Calculated properties

Calculations on an O atom (bonded to 2 In and 2 Zn; 3.57 Å from the defect) at interstitial H (charge -1; as H on metal; nearest metals Zn at 1.6 Å, Zn at 2.4 Å, In at 2.7 Å, In at 3.3 Å and In at 3.4 Å) in amorphous In-Zn-O with In:Zn = 2:1 with r2SCAN meta-GGA (remark: such values missed their lab check; a learned potential made the glass; usually not the lowest form at this charge) yield a ¹⁷O NMR quadrupolar coupling parameter C_Q of -1.67 MHz and an EFG asymmetry parameter η of 0.51.
With HSE06 on r²SCAN geometries, we obtain for an In atom (neighbours O at 2.06, 2.13, 2.19, 2.22 and 2.22 Å; nearest metal Ga at 3.04 Å; 1.96 Å from the defect) at an O vacancy (charge +2; the missing O was bonded to 2 In, 1 Ga and 1 Zn; nearest metals In at 2.0 Å, Ga at 2.1 Å, In at 2.6 Å, Zn at 2.8 Å and Zn at 3.2 Å) in amorphous In-Ga-Zn oxide (In:Ga:Zn = 3:1:2) (remark: such values missed their lab check, which had only other elements; a learned potential made the glass; includes a lasting rearrangement of the glass) a ¹¹⁵In NMR quadrupolar coupling parameter C_Q of -87 MHz and an EFG asymmetry parameter η of 0.67.
With HSE06 on r²SCAN geometries, we obtain for an O atom (bonded to 2 Ga and 1 Zn; 3.16 Å from the defect) at interstitial H (charge -1; as H on metal; nearest metals Ga at 1.6 Å, Ga at 2.5 Å, Ga at 2.9 Å, Ga at 3.0 Å and Ga at 3.2 Å) in amorphous Ga-Zn-O with Ga:Zn = 2:1 (remark: such values missed their lab check; a learned potential made the glass; usually not the lowest form at this charge) a ¹⁷O NMR quadrupolar coupling parameter C_Q of 6.82 MHz.
Calculations on the surface reaction CH2CHCH2* → CH2CHCH* + H* over MnP-structured RhSi(011), Si-terminated, axes b < a < c, with a preadsorbed Cl density of 6.3 per nm² (in-plane cell area 1.58 nm²) with rev-vdW-DF2 (remark: this method missed its lab check on clean surfaces' barriers; the barrier may be too low, as DFT didn't follow the whole path) yield an activation energy from the adsorbed reactant of 1.00 eV, a reverse activation barrier from the separately adsorbed products of 1.18 eV and a transition-state energy relative to that on the clean surface, both referenced to the gas phase of 0.70 eV.
Calculations on the reaction CoCl2(NH3)* + NH3(g) → CoCl2(NH3)2* at a top Co atom (originally bonded to 5 O) on bare CoO(100) (1.42 nm² cell) with r²SCAN+rVV10 (remark: not checked against measurements) yield a ligand uptake energy (negative = exothermic) of -0.53 eV.
Calculations on the carbon-tungsten pair (C(O)–W(Hf)) in monoclinic HfO2 (No. 14) (charge +1, spin 1/2, on the O site with 4 Hf at a mean 2.20 Å, about C1 symmetry, nucleus: Hf with 6 O at 2.02 to 2.29 Å and 1 C at 2.33 Å, 2.33 Å from the atom with the most spin) with HSE06 hybrid DFT (remark: this charge is never the stable one) yield a spin density integrated over the atom's Voronoi cell of 0.019 electrons, a site-projected net spin of s character (PAW sphere) of 0.001 electrons, a p-projected spin magnetization within the atom's PAW sphere of 0.002 electrons and a d-projected spin magnetization within the atom's PAW sphere of 0.010 electrons.
With r2SCAN meta-GGA, we obtain for Nb interstitial in a-Ir45Ta55 (relaxed from the largest voids, site-averaged) (remark: a learned potential made the glass) a Bader partial charge of niobium at rest, not at the saddle point of 0.73 e, a QTAIM atomic volume of Nb at the equilibrium position of 14.6 Å3, a magnetic moment on Nb at its relaxed site of 0 Bohr magnetons and an equilibrium distance between Nb and the closest atom of 2.55 Å.
Calculations on a vanadium-on-zirconium substitution in baddeleyite (ZrO2) (charge -1, spin 1, about C1 symmetry, nucleus: Zr with 7 O at 2.08 to 2.27 Å, 3.42 Å from the atom with the most spin) with HSE06 hybrid DFT (remark: hardly checked against measurements for such a metal; the isotropic part lacks core polarization) yield a Zr-91 spin-dipolar hyperfine constant A_dip (A∥ = A_iso + 2A_dip) of -0.28 MHz.
Calculations on an ordered monolayer of the phosphonic acid C7H9O3P (R-PO(OH)2 → RPO3H* + ½ H2, R = benzyl) on pristine (110) facet of Ta (5.21 × 10¹⁴ molecules/cm², 2 per cell) with optB88-vdW on rev-vdW-DF2 geometries (remark: not checked against measurements; noisy by about 0.05 eV) yield a work function of the unfunctionalized surface of 4.99 eV.
Calculations on the recoil ejection of CuCl from the surface of pristine Cu(111) after an uptake of 6.1 Cl atoms nm⁻² (outward normal recoil on the CuCl moiety as a whole, bridging ligands shared with neighbours included, surface coordination 9 Cu-Cu/2 Cl-Cu, Cu 1.86 Å down from the highest atom, 0.66 nm² surface cell, 0 K, 6.766 eV, one trajectory) with r²SCAN molecular dynamics yield a sum of the sphere-projected local magnetic moments on the CuCl at 125.63 fs of 0.00 Bohr magnetons, a sum of the sphere-projected local magnetic moments on the CuCl at 147.58 fs of 0.00 Bohr magnetons, a sum of the sphere-projected local magnetic moments on the CuCl at 176.81 fs of 0.00 Bohr magnetons, a sum of the sphere-projected local magnetic moments on the CuCl at 203.26 fs of 0.00 Bohr magnetons, a sum of the sphere-projected local magnetic moments on the CuCl at 243.45 fs of 0.00 Bohr magnetons and a sum of the sphere-projected local magnetic moments on the CuCl at 292.35 fs of 0.00 Bohr magnetons.
With LAK on r²SCAN geometries, we obtain for an O atom (bonded to 3 In and 1 Ga; to 2 In and 1 Ga without the defect; 3.19 Å from the defect) at an O vacancy with one H 2.6 Å away (charge -1; as H on metal; the missing O was bonded to 3 In; the metals nearest to the vacant site are In at 1.9 Å, In at 2.2 Å, In at 2.3 Å, In at 2.9 Å and Zn at 3.2 Å) in amorphous phase of In-Ga-Zn-O with 10:1:1 cation stoichiometry (remark: such values missed their lab check; a learned potential made the glass; it may ionize in a larger cell; metals trap two of the electrons, and in HSE06 such forms are almost never as stable as charge +1) a ¹⁷O NMR quadrupolar coupling parameter C_Q of -4.37 MHz.
Calculations on a manganese-on-hafnium substitution (Mn(Hf)) in hafnon (HfSiO4) (charge -1, spin 2, about C2v symmetry, nucleus: Hf with 8 O at 2.01 to 2.28 Å, 3.64 Å from the atom with the most spin, mean of 2 alike) with HSE06 hybrid DFT yield a spin density integrated over the atom's Voronoi cell of 0.003 electrons and a d-projected spin magnetization within the atom's PAW sphere of 0.003 electrons.
With r2SCAN meta-GGA, we obtain for Ru on Ge's site in rutile GeO2 (P42/mnm) (net spin 3 μB at charge +1 and 2 μB at charge 0) (remark: such energies were too low in their lab check) a vertical emission energy for radiative electron capture at charge state +1 of 1.52 eV and a vertical photoionization energy for hole emission from charge state +1 of 0.98 eV.
With r2SCAN meta-GGA, we obtain for rock-salt GaN co-doped with 25 at.% Zn and 8.33 at.% Mo (cation basis) (fully relaxed, single Ga32Zn12Mo4N48 SQS) (remark: not checked against measurements) a lattice constant a of 4.285 Å.
Calculations on wurtzite AlN with Ca on 8.33% of the cation sites and Sn on 8.33% of the cation sites (stress-free, one quasi-random Al40Ca4Sn4N48 cell, uniform polarization reversal through the layered hexagonal structure) with HSE06 on r²SCAN+rVV10 geometries (remark: not checked against measurements) yield an energy barrier to polarisation reversal, ΔE_b of 241.5 meV per formula unit.
Calculations on La interstitial in a-SrTiO3 (defect charge +3, E_F at mid-gap, mean over cells (lowest-energy site in each)) with PBEsol on r²SCAN geometries (remark: not checked against measurements; a learned potential made the glass) yield a heat of solution relative to bulk La of -5.09 eV and a solution energy relative to an isolated La atom of -9.83 eV.